DFT results

r²SCAN+rVV10 predicts that Rb2Zn2SbAs [P-6m2] has a D(E_F) with spin-orbit interaction of 0.008 per eV per atom.
r²SCAN gives Ti₁₂Sb₃Te [Pmmm] a D(E_F) with spin-orbit interaction of 0.73 per eV per atom.
r²SCAN gives Au₂AgMg₄ [R3̄m] a D(E_F) with spin-orbit interaction of 0.29 per eV per atom.
r²SCAN predicts that Al₇Ga₂W₂ [C2/m] has a D(E_F) with spin-orbit interaction of 0.28 per eV per atom.
r²SCAN predicts that CrTi₄Sb₂ [I4/mcm] has a D(E_F) with spin-orbit interaction of 0.25 per eV per atom.
r²SCAN+rVV10 predicts that Bi₂RhY₆ [P6̄2m] has a D(E_F) with spin-orbit interaction of 0.53 per eV per atom.
r²SCAN gives U₂CeLi₃S₆ [C2/m] a D(E_F) with spin-orbit interaction of 0.17 per eV per atom.
r²SCAN predicts that PtCo₂Ti [P4/mmm] has a D(E_F) with spin-orbit interaction of 0.55 per eV per atom and a cohesive energy including spin-orbit coupling of 5.25 eV per atom.
r²SCAN+rVV10 predicts that Pu₃InRb₃S₈ [R3̄m] has a D(E_F) with spin-orbit interaction of 0.68 per eV per atom.
r²SCAN gives SnAgPd₁₄ [P4/mmm] a D(E_F) with spin-orbit interaction of 1.21 per eV per atom.
r²SCAN predicts that Sn₃PdLa₂ [Cm] has a D(E_F) with spin-orbit interaction of 0.53 per eV per atom.
r²SCAN predicts that In₃ZnPt₄Ba₂ [P4̄m2] has a D(E_F) with spin-orbit interaction of 0.50 per eV per atom.
r²SCAN gives Nb5WMn4 [P4/mmm] a D(E_F) with spin-orbit interaction of 0.53 per eV per atom and a cohesive energy including spin-orbit coupling of 5.18 eV per atom.
r²SCAN gives Ir₂MgSc₃ [P4/mmm] a D(E_F) with spin-orbit interaction of 0.38 per eV per atom and a cohesive energy including spin-orbit coupling of 5.20 eV per atom.
r²SCAN predicts that SnGa₂Pd₉ [P4/mmm] has a D(E_F) with spin-orbit interaction of 0.76 per eV per atom.
r²SCAN gives Bi₂Ni₂Ba [C2/m] a D(E_F) with spin-orbit interaction of 0.74 per eV per atom.
r²SCAN gives Au₂AgPd₃ [Cmmm] a D(E_F) with spin-orbit interaction of 0.48 per eV per atom.
r²SCAN+U+rVV10 predicts that NiTl₃Cl₆ [P2₁/c] has a D(E_F) with spin-orbit interaction of 0.13 per eV per atom.
r²SCAN gives La2IrAu [P21/m] a D(E_F) with spin-orbit interaction of 0.65 per eV per atom.
r²SCAN predicts that IrSr₄ [Fdd2] has a D(E_F) with spin-orbit interaction of 0.65 per eV per atom.
r²SCAN predicts that In₆IrSr₂ [P3̄m1] has a D(E_F) with spin-orbit interaction of 0.45 per eV per atom.
r²SCAN predicts that InTi₄SbN₂ [P6̄m2] has a D(E_F) with spin-orbit interaction of 0.77 per eV per atom.
r²SCAN predicts that Y2AuS [Cmcm] has a D(E_F) with spin-orbit interaction of 0.47 per eV per atom.
r²SCAN predicts that Hf3SnC2 [P63/mmc] has a D(E_F) with spin-orbit interaction of 0.25 per eV per atom.
r²SCAN predicts that TaRuCu2 [I4/mmm] has a D(E_F) with spin-orbit interaction of 0.41 per eV per atom and a cohesive energy including spin-orbit coupling of 5.47 eV per atom.
r²SCAN predicts that Cu2Au5Zn [I4/mmm] has a D(E_F) with spin-orbit interaction of 0.30 per eV per atom.
r²SCAN predicts that Ta₄CuTe₄Se₄ [F4̄3m] has a D(E_F) with spin-orbit interaction of 0.49 per eV per atom.
r²SCAN predicts that Pt₆NiMg₅ [Immm] has a D(E_F) with spin-orbit interaction of 0.34 per eV per atom and a cohesive energy including spin-orbit coupling of 4.40 eV per atom.
r²SCAN gives In₃Ir₂Ca₃ [Pnma] a D(E_F) with spin-orbit interaction of 0.49 per eV per atom.
r²SCAN+rVV10 gives Bi₉La₂Sr [P4/mmm] a D(E_F) with spin-orbit interaction of 0.71 per eV per atom.
r²SCAN predicts that Pt₂Sc₂Ge₃ [Cmcm] has a D(E_F) with spin-orbit interaction of 0.32 per eV per atom.
r²SCAN gives SnGaRh₂Ca [P4/nmm] a D(E_F) with spin-orbit interaction of 0.50 per eV per atom.